gas-phase reaction IrBr3 → IrBr2 + Br by ωB97M(2)//PBE0-D3(BJ) (remark: not checked against measurements; a ground state's spin is unsure; spin-orbit coupling is treated only roughly) → bond dissociation enthalpy at 298 K 210.0 kJ/mol
clean W(110), reaction WF6 → WF5* + F* (dissociative adsorption), surface cell area 1.13 nm² by transition-state theory on RPBE//r2SCAN+rVV10 (remark: r2SCAN+rVV10 missed its lab check on barriers; a barrierless path may exist) → log10 of the rate constant of crossing the barrier in s⁻¹ (from the adsorbed state, 100 °C) 10.3, log10 of the rate constant of crossing the barrier in s⁻¹ (from the adsorbed state, 200 °C) 10.7, log10 of the rate constant of crossing the barrier in s⁻¹ (from the adsorbed state, 300 °C) 11.0, log10 of the rate constant of crossing the barrier in s⁻¹ (from the adsorbed state, 400 °C) 11.2
dissociation of an isolated SbO2Cl molecule into SbO2 and Cl⁻ upon capture of a free electron by B2GP-PLYP-D3(BJ)//ωB97X-D3(BJ) (remark: not checked against measurements) → thermochemical threshold energy at 0 K -0.91 eV
CH3CH(a) → CH3C(a) + H(a) step on the C49-TiSi2(021) slab terminated by Si (bulk cell with a < c < b) by rev-vdW-DF2 (remark: not checked against measurements) → reaction energy (each species adsorbed separately) -0.28 eV
polar orthorhombic (Pca21) Hf0.5Zr0.5O2 with Al on 6.25% of the cation sites and compensating vacancies on 1.56% of the O sites, (111) film at -1% biaxial strain, one quasi-random Hf15Zr15Al2O63 cell, single domain, axis 1 the long one and 3 along the polarization as counted from fluorite by DFT-LDA (remark: not checked against measurements) → elastic constant C44 77 GPa, elastic constant C55 64 GPa, elastic constant C66 109 GPa
acid hydrolysis of the Si–O bond in Si(OH)3-OPO(OH)2 (a cluster model of phosphosilicate glass) by H3O⁺ in aqueous solution, with 3 extra explicit water molecules and 1 M etchant, via an associative route by LC-ωPBE-D3(BJ)/SMD//B3LYP-D4 (remark: this method missed its lab check; the change with temperature is unreliable; probably too high, as the hydronium must stay beside the bond) → log10 of the Eyring rate per bond in s⁻¹ (80 °C, 1 mol/L of etchant) 2.6, log10 of the Eyring rate per bond in s⁻¹ (160 °C, 1 mol/L of etchant) 2.4
interstitial Li in a-C:H (36 at.% H), charge 0 e, most stable site in each amorphous cell, cell-averaged by DD-PBE0 on r2SCAN geometries (remark: not checked against measurements; the glass is a bond-switching model; charge or spin leaves the guest in some cells) → solution energy (against a free Li atom) -1.43 eV
aqueous cleavage of the Al-O bond of Al(OH)2(H2O)-OSi(OH)3 (a cluster model of a silicate of Al) by water (helped by NH3), explicit solvation by 3 extra waters, 1 molar etchant, hydrolytic mechanism by ωB97M-V/C-PCM//B3LYP-D4 (remark: this method missed its lab check; includes the metal's uptake of water; the metal may hold too few waters; forms with a further bridge, which can be much lower, were left out) → Gibbs energy of the reactant complex relative to the separated reactants (25 °C) -45.3 kJ/mol, Gibbs energy of the transition state relative to the separated reactants (Al-O breaks, 25 °C) 40.4 kJ/mol, Gibbs energy of the product complex relative to the separated reactants (25 °C) -32.8 kJ/mol
amorphous indium gallium zinc oxide with an atomic ratio of In:Ga:Zn = 4:2:3, O atom (bonded to 2 In and 1 Zn; to 2 In and 2 Zn without the defect; 1.64 Å from the defect) at interstitial H (charge -1; as a hydroxyl; nearest metals In at 2.6 Å, In at 2.8 Å, Zn at 2.8 Å, In at 2.9 Å and Zn at 3.0 Å) by r2SCAN meta-GGA (remark: such values missed their lab check; a learned potential made the glass; it may ionize in a larger cell; metals trap two of the electrons, and in HSE06 such forms are almost never as stable as charge +1) → quadrupole coupling C_Q of ¹⁷O -3.35 MHz, field-gradient asymmetry η 0.62
AlCl3 adsorbed on 4H-SiC(000-1), with one H on each top C atom, coverage 1.02 per nm², intact by RPA@PBEsol//r2SCAN+rVV10 (remark: not checked against measurements; counts from the monomer, though the vapour can be largely dimers) → adsorption energy (negative if bound) -0.30 eV
bare (110) face of NiAl, surface Ni atom (bonded to 6 Al and 4 Ni, and to C of the adsorbate; 0.1 Å below the adsorbate-free surface's top heavy atom; one of 2 alike) beside intact adsorbed CH3, surface coverage 1.08 nm⁻² by RPBE ΔSCF on r2SCAN+rVV10 geometries (remark: its lab check passed, but had no case like this) → core-level Ni 2p3/2 binding energy (from the Fermi level, calibrated to one measured line) 852.56 eV, core-level Ni 2p3/2 binding-energy shift (relative to the substrate's own line) -0.31 eV
tetragonal (P42/nmc) HfO2 doped with 18.8 at.% Ti (cation basis), zero external stress, random alloy modelled by one Hf26Ti6O64 SQS by r2SCAN+rVV10 (remark: the tetragonal cell is distorted, and is tetragonal only on average) → effective coordination number of Ti 5.0, mean bond length of Ti 1.931 Å, effective coordination number of Hf 6.3, mean bond length of Hf 2.117 Å, effective coordination number of O 3.0, mean bond length of O 2.075 Å